With r2SCAN-D4//PBE0-D3(BJ), we obtain for the gas-phase reaction Ta(NEt)(OMe)3 → Ta(NEt)(OMe)2 + OMe (remark: not checked against measurements) a bond dissociation enthalpy (BDE) at 298 K of 451.1 kJ/mol. Calculations on an F atom (in F5Mo; bonded to Mo; one of 3 alike) of reacted MoF6 (split into F5Mo (on Hf and O) and F (on Hf)) on bare monoclinic HfO2(-111) (coverage 0.76 per nm²) with r2SCAN+rVV10 (remark: other products may be lower) yield a r(F-Mo) of 1.85 Å and a perpendicular height above the outermost heavy atom of the adsorbate-free substrate of 2.1 Å. Calculations on amorphous In-Ga-Zn oxide (In:Ga:Zn = 5:1:6) (defect-free) with HSE06 ΔSCF on r2SCAN geometries (remark: such values missed their lab check; a learned potential made the glass) yield a change in the mean binding-energy difference O 1s less In 3d (relative to crystalline In2O3, highest of 4 quenched samples) of -0.05 eV, a 1 × standard deviation of the change in the average binding-energy difference, O 1s minus In 3d, over 4 melt-quenched models of 0.02 eV, a change in the mean binding-energy difference O 1s less Zn 2p (relative to crystalline ZnO, mean over 4 quenched samples) of -0.42 eV, a change in the mean binding-energy difference O 1s less Zn 2p (relative to crystalline ZnO, lowest of 4 quenched samples) of -0.48 eV, a change in the mean binding-energy difference O 1s less Zn 2p (relative to crystalline ZnO, highest of 4 quenched samples) of -0.31 eV and a 1 × standard deviation of the change in the average binding-energy difference, O 1s minus Zn 2p, over 4 melt-quenched models of 0.08 eV. Calculations on an N atom (in H6HfN3; bonded to 2 H and Hf; accepting an H bond from N; one of 3 alike) of the adsorbed product of the step N-HfCl(NH2)2* + NH3 → N-Hf(NH2)3* + HCl (earlier: HfCl4 binds at N-H and loses Cl as HCl, then NH3 replaces the grafted group's Cl with NH2, releasing HCl (twice)) on β-Si3N4(0001) with 6.0 NH2 and 6.0 NH per nm² (coverage 0.67 per nm²) with PBEsol ΔSCF on r2SCAN+rVV10 geometries (remark: not checked against measurements; the product may have lower forms) yield a ΔBE(N 1s) vs. gas-phase NH3 (reference N bonded to 3 H) of -4.26 eV. Calculations on the gas-phase dissociative ionization e⁻ + SnCl2(NMe3) → SnCl2 + NMe3⁺ + 2 e⁻ with PBE0-D3(BJ)//ωB97X-D3(BJ) (remark: not checked against measurements) yield a minimum energy thermochemically required for the reaction at 0 K of 8.70 eV. Calculations on the Si-terminated fluorite NiSi2(111) / 7 atomic planes of Ti-terminated rock-salt TiN(111) / Si-terminated fluorite NiSi2(111) junction (stack listed bottom to top, 7:12:7 surface unit cells, maximum strain 1.9%, twist between close-packed rows of successive crystals 11° then 11°, leads twinned) with r2SCAN + Landauer transport (remark: this method missed its lab check on sharp joins of pure metals; an idealized interface) yield a specific resistance of 7.72 fΩ m², an electron reflection coefficient R (mean) of 80.8 % and an area-normalized Landauer conductance of 0.1048 ×10¹⁵ S/m². With HSE06 on HSE06+D3(BJ) geometries, we obtain for a Hf atom (bonded to 6 O at 1.98 to 2.32 Å; 4.9 Å into the amorphous HfO2 from the interface) in a stack of amorphous HfO2 on monolayer WSe2 (remark: one small model of the interface) an IAO atomic charge of hafnium in the electronic ground state of 1.50 e. Calculations on an isolated pair of neutral Li and In atoms (lowest electronic state found, relative to the separate atoms) with scalar-relativistic LDA (remark: not checked against measurements) yield an interaction energy at a separation of 1.4 Å of 6.620 eV, an interaction energy at a separation of 1.5 Å of 4.503 eV, an interaction energy at a separation of 1.6 Å of 3.001 eV, an interaction energy at a separation of 1.8 Å of 1.166 eV, an interaction energy at a separation of 2 Å of 0.175 eV and an interaction energy at a separation of 2.2 Å of -0.506 eV. Calculations on vacancy-compensated Sr-doped HfO2 (monoclinic, P21/c) with 3.12% Sr on cation sites and 1.56% vacancies on O sites (εxx = εyy = -3% referred to the polar phase's (001) plane, this phase's own lowest-energy orientation, one SQS realization, Hf31SrO63) with r2SCAN+rVV10 yield a crystal density of 10.397 g/cm³ and an effective polar phonon frequency of 361 cm^-1. With ωB97M-V//r2SCAN+rVV10, we obtain for WF6 adsorbate on a clean amorphous InGaZnO4 substrate (undissociated, 0.86 molecules/nm²) (remark: not checked against measurements; partly dissociated, with a bond stretched by over 18%; one small patch, and a learned potential made the glass; a bond of the surface opens) an adsorption energy (negative if bound) of -2.58 eV. Calculations on Ti(N(CH3)2)Cl2 adsorbed on Si-terminated C54-TiSi2(111) precovered with 17.6 Si per nm² (simulation cell of 1.36 nm² in the surface plane) with rev-vdW-DF2 (remark: the surface itself rearranges; the layer rearranges into a lower form than its reference; the layer has a lower arrangement that the search missed; the search may have missed a lower arrangement of the layer) yield a d(Ti_ads–Si_surf), shortest of 2.60 Å, a d(N_ads–Si_surf), shortest of 1.84 Å, a length of the Ti–N bond in the adsorbed state of 2.23 Å, a length of the C–N bond in the adsorbed state of 1.49 Å and a longest titanium-chlorine bond length in the adsorbate of 2.28 Å. Calculations on the gas-phase reaction VO(OtBu)3 → VO(OtBu)2 + OtBu with a collision-limit estimate on ωB97M(2)//PBE0-D3(BJ) (remark: not checked against measurements) yield a common logarithm of an upper bound on the high-pressure-limit rate constant in s⁻¹ at 200 °C of -21.2, a common logarithm of an upper bound on the high-pressure-limit rate constant in s⁻¹ at 300 °C of -13.6 and a common logarithm of an upper bound on the high-pressure-limit rate constant in s⁻¹ at 400 °C of -8.3. Calculations on interstitial K in zinc-blende silicon carbide with DFT-HSE06 (remark: a lower state may be missing; this method missed its lab check on levels) yield an emission FWHM at 300 K for hole capture in charge state 0 of 0.33 eV. Calculations on the reaction HfCp(NMe2)3 → C11H22HfN3* + H* (by C-H scission; HfCp(NMe2)3 = (cyclopentadienyl)tris(dimethylamido)hafnium) at a full inhibitor layer of butylamine (bound by BuNH2 → C4H10N* + ½ H2; 2.5 per nm²), less one molecule per cell, on bare (0001) face of ruthenium (10 Pa gas pressure, 1.57 nm² cell) with transition-state theory on r2SCAN+rVV10 (remark: not checked against measurements; an unconfirmed saddle; assumes that the H is carried off; with estimated vibrations) yield a log10 of the site-normalised net rate (s⁻¹) at 150 °C, parallel reactions not considered of 4.0, a log10 of the site-normalised net rate (s⁻¹) at 250 °C, parallel reactions not considered of 4.1 and a log10 of the site-normalised net rate (s⁻¹) at 350 °C, parallel reactions not considered of 3.9. With rev-vdW-DF2, we obtain for SiFI3 adsorbed on Si-terminated Mo3Si(110) (remark: some starts fell apart, so it may be short-lived) a change in zero-point energy upon adsorption of -0.01 eV, a q_Bader(ads) of -0.57 e, a Δφ on adsorption at 1.35 nm² per adsorbate of 0.24 eV and a highest harmonic wavenumber of the adsorbate of 792 cm^-1. Calculations on the reaction Al* + 3 F* + 2 PMe3(g) → Al vacancy + AlF3(PMe3)2(g) at a top Al atom (originally bonded to 3 O and 3 F) on fluorinated (0001)-oriented alpha-phase Al2O3, fluorine areal density 15.3×10¹⁴ cm⁻² (lateral cell area of 1.37 nm²) with r2SCAN+rVV10 (remark: not checked against measurements) yield an overall reaction energy per atom removed of 2.53 eV. Calculations on the gas-phase dissociative electron attachment e⁻ + VO(OiPr) → VO + OiPr⁻ with r2SCAN-D4//ωB97X-D3(BJ) (remark: not checked against measurements) yield a minimum energy thermochemically required for the reaction at 0 K of 2.11 eV. With B3LYP-D4/C-PCM, we obtain for the first transition state in the aqueous cleavage of the Si-O bond of Si(OSiH3)2(OH)-OSiH3 (a cluster model of SiO2) by water (helped by ethylenediamine) (3 further explicit waters, etchant at 1 mol/L, associative path; at this point: Si-O forms and H transfer) a Si–O(leaving group) distance of 1.734 Å, an imaginary frequency (absolute value) of 827 cm^-1, an incipient Si–O bond length of 2.020 Å and a forming bond–leaving group bond angle of 173 deg. With DFT-HSE06, we obtain for a Ce dopant on an Al site in rhombohedral aluminium fluoride (remark: this charge state isn't settled) a shortest Ce–F bond length, q = +1 of 2.11 Å, a Δr(Ce) from the lattice site, q = +1 of 0.00 Å, a shortest Ce–F bond length, q = 0 of 2.20 Å and a Δr(Ce) from the lattice site, q = 0 of 0.00 Å. With DD-r2SCAN + one-dimensional multiphonon theory with HSE06 coupling, we obtain for a native O interstitial in low quartz (silicon dioxide) (spin magnetic moments of 0 and 1 μB in charge states 0 and -1, respectively) (remark: a lower electronic state was found; one vibration describes it poorly; other routes probably dominate; such values missed their lab check badly, and real capture can be far faster) a σn (direct multiphonon, 300 K, q = 0) of 4.8e-20 cm² and a direct NMP hole capture cross section, 300 K, charge state -1 of 2e-17 cm². Calculations on the etch step (*Ge)(*GeF)(*Si)SiF + HF(g) → (*GeF)(*Si)SiF2 + *GeH (HF breaking the Si-Ge back bond) on F/Si0.5Ge0.5(100)-(2×1) at a coverage of one F on each dimer atom (reacting Si initially bonded to F (1.59 Å), Si (2.35 Å), Ge (2.39 Å) and Ge (2.47 Å), breaking the 2.39 Å bond, cell area 1.22 nm²) with r2SCAN+rVV10 (remark: one random arrangement of the alloy) yield a new Si-F bond length in the product of 1.59 Å and a new Ge-H bond length in the product of 1.53 Å. With DFT-r2SCAN, we obtain for In2LiPt (Fm-3m, cubic) (cell and coordinates from the r²SCAN meta-GGA) a ballistic conductance per unit area across the (001) plane of 0.637 ×10¹⁵ S/m², a ballistic conductance per unit area across the (110) plane of 0.615 ×10¹⁵ S/m² and a ballistic conductance per unit area across the (111) plane of 0.644 ×10¹⁵ S/m². Calculations on a parallel bilayer of boron phosphide on WS2 in AbA Ab stacking (sites lettered from the bottom, anions in capitals, strained to a common lattice) with DFT (LDA) (remark: not checked against measurements) yield an energy relative to AbA Bc stacking of 41.53 meV per unit cell, a d_int (distance between the layers' facing atomic planes) of 3.538 Å and a Δφ (electrostatic potential in vacuum, above minus below) of 64.0 mV. With ωB97X-D3(BJ), we obtain for the homogeneous gas reaction in which TiCl4 and SiH2I2 swap ligands to yield TiCl3I and SiH2ClI a molar reaction entropy ΔrS at T = 298 K and p = 1 bar of 16.1 J/(mol K) and a ZPE correction to ΔH_rxn of 0.6 kJ/mol. With ωB97M-V//ωB97X-D3(BJ), we obtain for gaseous Ir(CO)4 (name: tetracarbonyliridium) an Ir 5d contribution to the orbital occupied by the extra electron at the optimized anion geometry of 40 %, a C 2p contribution to the orbital occupied by the extra electron at the optimized anion geometry of 26 %, an O 2p contribution to the orbital occupied by the extra electron at the optimized anion geometry of 16 %, a C 2s contribution to the orbital occupied by the extra electron at the optimized anion geometry of 12 %, a proportion of the additional electron's orbital in the relaxed negative ion not described by the free atoms' occupied shells of 6 % and a r_rms of the extra electron's orbital in the relaxed anion of 1.9 Å. Calculations on IrO(hexafluoroacetylacetonate) adsorbed on Ir(211) (hfac: hexafluoroacetylacetonate) with rev-vdW-DF2 yield a shortest bond from adsorbate Ir to surface Ir of 2.59 Å, a d(O_ads–Ir_surf), shortest of 1.93 Å, a d(C_ads–Ir_surf), shortest of 2.18 Å, a longest iridium-oxygen bond length in the adsorbate of 2.22 Å, a longest oxygen-carbon bond length in the adsorbate of 1.35 Å and a longest C-C bond length in the adsorbate of 1.55 Å. With RPBE-D3//r2SCAN+rVV10, we obtain for W(CO)6 adsorbed on bare bixbyite In2O3(111) (coverage 0.56 per nm², intact) (remark: not checked against measurements; the gap nearly closes, so it's sensitive to the cell and method; a bond of the surface opens) an adsorption energy (negative if bound) of -0.37 eV. With DFT-r2SCAN, we obtain for H_i defect in amorphous Ga-Zn oxide, cation ratio Ga:Zn = 1:5 (charge state +1, H forms a hydroxyl on an O with three Zn neighbours (1.98, 2.07, 2.40 Å), nearest other O 1.91 Å from H) (remark: a learned potential made the glass; this method's wavenumbers just missed their lab check) a harmonic O-H stretching frequency of 3492 cm^-1, a d_O-H of 0.977 Å and a net atomic charge of H from Bader analysis of 0.59 e. Calculations on Fe_6 on single-layer MoS2 (putative global minimum, unreacted with the surface) with r2SCAN+rVV10 (remark: this method missed its lab check) yield an energy released per atom when isolated adatoms aggregate into the cluster (positive if exothermic) of 0.90 eV, an energy per atom relative to the bulk metal of 1.92 eV and an average energy per atom needed to remove all atoms of the cluster from the surface to vacuum as free atoms of 2.97 eV. With rev-vdW-DF2//r2SCAN+rVV10, we obtain for the ligand transfer F* + HCl → Cl* + HF, which hands Cl to a top Zr atom (originally bonded to 6 F) on (-111) surface of β-ZrF4 (lateral cell area of 1.80 nm²) (remark: r2SCAN+rVV10 missed its lab check on barriers) an energy barrier from the adsorbed state of 0.55 eV, a TS energy relative to separated reactants of 0.23 eV, a reverse activation barrier relative to the adsorbed products of 0.07 eV and an overall energy barrier, desorption included (largest energy rise from any state to any later state) of 0.62 eV. Calculations on an unsupported (111) nanosheet comprising 4 cationic layers of orthorhombic Pca21-ZrO2 (polar axis along c, 4 H2O adsorbed on each surface and 1 H⁺ transferred from the positive to the negative surface per 46 Å² cell) with r2SCAN+rVV10 (remark: not checked against measurements; some molecules are loosely bound and turn easily; sensitive to the arrangement of H; the k-mesh can miss a band edge) yield an electron affinity from the bulk CBM at the positive polar surface of 1.89 eV and an E_vac − E_CBM(bulk) at the negative polar face of 1.10 eV. With DFT-r2SCAN, we obtain for shear displacement of 1/2[1-10] across the (111) slip plane in InAs (indium(III) arsenide) (F-43m, cubic) (shuffle-type slip plane) (remark: not checked against measurements) an unstable stacking-fault energy, also relaxed sideways of 778 mJ/m² and a fractional slip displacement at the energy maximum, with lateral as well as normal relaxation of 0.5.